Computed values

Within WC, w-BN (space group P63mc) (at 5 GPa) is found to have an electron effective mass of 0.41 m_0.
antifluorite lithium selenide (6 GPa) was studied in PBEsol, where its electron effective mass equals 0.35 m_0.
Tl2CdCl4 (space group I4/mmm) (on the lattice of Cs2CdCl4) was studied in r2SCAN, where its electron effective mass equals 0.44 m_0.
Within PBEsol, wurtzite magnesium selenide (space group P6<sub>3</sub>mc, no. 186) ((0001)-plane biaxial strain: -2%) is found to have an electron effective mass of 0.19 m_0.
Within LDA, aluminum nitride is found to have an electron effective mass of 0.31 m_0.
Within rev-vdW-DF2, rock-salt calcium telluride (space group Fm-3m, no. 225) is found to have an electron effective mass of 0.35 m_0.
YScGaN<sub>3</sub> (space group P3m1, no. 156) ((0001)-plane biaxial strain: -2.25%) was studied in rVV10, where its electron effective mass equals 0.36 m_0.
antifluorite Li2S (space group Fm-3m) was studied in GLLB-SC, where its electron effective mass equals 0.42 m_0.
zinc-blende boron arsenide ((111)-plane biaxial strain: -2.4%) was studied in PBE+D2, where its electron effective mass equals 0.31 m_0.
Within LDA, Ga<sub>3</sub>AlP<sub>4</sub> (space group R3m, no. 160) (in the unit cell of Ga<sub>3</sub>AlAs<sub>4</sub>) is found to have an electron effective mass of 0.08 m_0.
Within LDA, NaTaN<sub>2</sub> (space group R-3m, no. 166) is found to have an electron effective mass of 0.58 m_0.
Within LDA, AlBP2 (space group P3m1) is found to have an electron effective mass of 0.28 m_0.
AlBN2 (space group P-4m2) (+3% shear strain between [001] and [100]) was studied in PBE, where its electron effective mass equals 0.41 m_0.
MgZnO2 (space group P3m1) (+3% uniaxial strain along [0001]) was studied in r2SCAN, where its electron effective mass equals 0.28 m_0.
HfSiC<sub>2</sub> (space group P3m1, no. 156) (-1.6% uniaxial strain parallel to [1-100]) was studied in r2SCAN, where its electron effective mass equals 0.34 m_0.
Within mBJ, hexagonal zinc selenide (2 GPa) is found to have an electron effective mass of 0.20 m_0. Measurements on ZnSe (F-43m) at ambient pressure find an electron mass of 0.16 m_e (zone-centre band edge, estimated for 0 K).
Within PBEsol+D3, rutile magnesium fluoride is found to have an electron effective mass of 0.52 m_0.
Within PBEsol, CsO<sub>3</sub>Cl (space group R3m, no. 160) is found to have an electron effective mass of 1.45 m_0.
barium fluoride (space group Fm-3m, no. 225) (in the unit cell of PbF<sub>2</sub>) was studied in optB88-vdW, where its electron effective mass equals 0.47 m_0.
Within PBE, indium(I) chloride (space group Fm-3m, no. 225) is found to have an electron effective mass of 0.30 m_0.
Within r2SCAN, rubidium hexafluorosilicate (space group Fm-3m, no. 225) is found to have an electron effective mass of 0.53 m_0.
Within PBEsol, cesium auride (space group Pm-3m, no. 221) is found to have an electron effective mass of 0.21 m_0.
Within PBEsol, B<sub>2</sub>NP (space group P-4m2, no. 115) ((001)-plane biaxial strain: -0.5%) (remark: doubtful) is found to have an electron effective mass of 0.31 m_0.
Within r2SCAN, B3 zinc oxide (+2.4% [110] uniaxial strain, lateral dimensions fixed) is found to have an electron effective mass of 0.17 m_0. In the lab, unstrained ZnO (wurtzite, P63mc) shows an electron mass of 0.28 m_e (isotropic).